[r²SCAN+SOC] Al3 In2 Rh1 Y3 (#189) (remark: doubtful): near-Fermi-level density of states (DOS, window half-width ≈ 0.2 eV) = 0.359 states/eV per atom
[HSEsol] Al1 Ca1 Ni1, slab model of the (010) surface, ca. 8 Å thick, in the ordered crystal's own setting: near-Fermi-level density of states (DOS, window half-width ≈ 0.2 eV) = 0.317 states/eV per atom
[DFT-PBEsol] Fe1 Ga1 Pt3 (#15): near-Fermi-level density of states (DOS, window half-width ≈ 0.2 eV) = 0.553 states/eV per atom, spin polarisation near the Fermi level = -25.19 %, maximum local spin moment = 3.047 μ_B
[DFT-PBEsol] Au1 Cu2 Pd2, slab model of the (001) surface, ~9 Å slab cut parallel to {110} of the tetragonal parent structure, with Ni occupying the outermost Pd sites: near-Fermi-level density of states (DOS, window half-width ≈ 0.2 eV) = 1.288 states/eV per atom, spin polarisation near the Fermi level = -52.01 %, maximum local spin moment = 0.291 μ_B
[rev-vdW-DF2] Hf3Se4 (C2/m), (110) surface, 13.7 Å film: near-Fermi-level density of states (DOS, window half-width ≈ 0.2 eV) = 0.537 states/eV per atom
[vdW-DF-cx] La1 Mg3, slab model of the (0001) surface, approximately 8 Å thick (remark: doubtful): near-Fermi-level density of states (DOS, window half-width ≈ 0.2 eV) = 0.938 states/eV per atom
[DFT-PBEsol] Fe1 Sb1 V1 (#194), (11-20) slab, film thickness 8.7 Å (remark: doubtful): near-Fermi-level density of states (DOS, window half-width ≈ 0.2 eV) = 1.035 states/eV per atom, spin polarisation near the Fermi level = 14.51 %, maximum local spin moment = 2.049 μ_B
[r²SCAN+rVV10] Co3Ni (Pmmn), (001) surface, 12.8 Å film: near-Fermi-level density of states (DOS, window half-width ≈ 0.2 eV) = 0.678 states/eV per atom, spin polarisation near the Fermi level = -66.01 %, maximum local spin moment = 2.035 μ_B
[DFT-PBEsol] ErAu4 (I4/m), (110) surface, 9.4 Å film: near-Fermi-level density of states (DOS, window half-width ≈ 0.2 eV) = 1.716 states/eV per atom, spin polarisation near the Fermi level = -82.74 %, maximum local spin moment = 2.546 μ_B
[vdW-DF2] Cu5 Ni1 (#38), (010) slab, film thickness 6.3 Å: near-Fermi-level density of states (DOS, window half-width ≈ 0.2 eV) = 0.433 states/eV per atom
[r²SCAN+SOC] Ge1 La1 P1 Pd1 (#129), (100) slab, film thickness 6.2 Å: near-Fermi-level density of states (DOS, window half-width ≈ 0.2 eV) = 0.536 states/eV per atom
[DFT-HSE06] La1 Pb1 Pd1 (#189), (10-10) slab, film thickness 20.1 Å: near-Fermi-level density of states (DOS, window half-width ≈ 0.2 eV) = 0.387 states/eV per atom
[MS-PBEl] Al1 Cr2 (#164), (10-10) slab, film thickness 14.1 Å: near-Fermi-level density of states (DOS, window half-width ≈ 0.2 eV) = 0.838 states/eV per atom
[DFT-PBEsol] Cu1 Pd3 (#221): near-Fermi-level density of states (DOS, window half-width ≈ 0.2 eV) = 0.985 states/eV per atom, arithmetic mean of the Voigt and Reuss shear moduli = 64.77 GPa, isotropic Young's modulus in the Voigt–Reuss–Hill (VRH) scheme = 175.0 GPa, C11 = 248.5 GPa, C12 = 169.7 GPa, C44 = 90.30 GPa
[WC] La1 Pd2 Sc1 (#123), (110) slab, film thickness 11.9 Å: near-Fermi-level density of states (DOS, window half-width ≈ 0.2 eV) = 0.914 states/eV per atom
[optPBE-vdW] Y2IrGe (P21/m): near-Fermi-level density of states (DOS, window half-width ≈ 0.2 eV) = 0.758 states/eV per atom